Computed values

r2SCAN run on Gd3Zn11(011) surface [Immm, #71] finished: surface energy per unit area = 1.23 J m-2
r2SCAN run on half-Heusler MgNiSb(110) surface [F-43m, #216], no spin finished: surface energy per unit area = 1.10 J m-2
r2SCAN run on NZr3(0001) surface [P63/mmc, #194] finished: surface energy per unit area = 1.85 J m-2
r²SCAN+rVV10 run on Ca4O11Ti4(100) surface [P1, #1] finished: surface energy per unit area = 1.30 J m-2
r²SCAN+rVV10 run on Hg12Mg3RuS16(100) surface [Fmm2, #42] finished: surface energy per unit area = 0.45 J m-2
r2SCAN run on Eu3Ge5(21-31) surface [P-62m, #189] finished: surface energy per unit area = 0.82 J m-2
r2SCAN run on LaPtSn(10-10) surface [P-62m, #189] finished: surface energy per unit area = 1.09 J m-2
r2SCAN run on Hf4O32SnSr23(001) surface [Cmmm, #65] finished: surface energy per unit area = 0.65 J m-2
r2SCAN run on Pd2SrZn2(101) surface [I4/mmm, #139] finished: surface energy per unit area = 1.05 J m-2
r²SCAN+rVV10 run on Bi23Se24Te24W(001) surface [P1, #1] finished: surface energy per unit area = 0.36 J m-2
r2SCAN run on Cu3La2Pd(210) surface [Pmma, #51] finished: surface energy per unit area = 1.04 J m-2
r²SCAN+rVV10 run on Dy3Se4 [I-43d], (321) surface finished: surface energy per unit area = 0.79 J m-2
r²SCAN+rVV10 run on hcp Hf(10-11) surface [P63/mmc, #194] finished: surface energy per unit area = 2.18 J m-2
r2SCAN run on Cu2La3Si3(041) surface [Cmcm, #63] finished: surface energy per unit area = 0.99 J m-2
r2SCAN run on Ge4Hf4Ni(114) surface [C2/m, #12], no spin finished: surface energy per unit area = 1.52 J m-2
r²SCAN+rVV10 run on RuSi2(110) surface [Cmce, #64] finished: surface energy per unit area = 1.86 J m-2
PBEsol run on Ho5Tl4(11-21) surface [P63/mcm, #193] finished: surface energy per unit area = 1.18 J m-2
r2SCAN run on Cu3S8Ta2Tl3(001) surface [C2, #5] (remark: may be polar) finished: surface energy per unit area = 0.21 J m-2
r2SCAN run on Rh3Te2(130) surface [Cmcm, #63] finished: surface energy per unit area = 0.69 J m-2
r2SCAN run on BO3Y(100) surface [Pnma, #62] finished: surface energy per unit area = 0.86 J m-2
r2SCAN run on Fe4GeMn2Si(01-18) surface [R-3m, #166] finished: surface energy per unit area = 1.91 J m-2
r2SCAN run on Ac2InTe [Cmcm], (010) surface finished: surface energy per unit area = 0.40 J m-2
r2SCAN run on HfO32Zr15(-311) surface [P1, #1] finished: surface energy per unit area = 1.38 J m-2
r2SCAN run on NdP3O9·3H2O(11-20) surface [P-6, #174] (remark: perhaps lowered by a distortion) finished: surface energy per unit area = 0.49 J m-2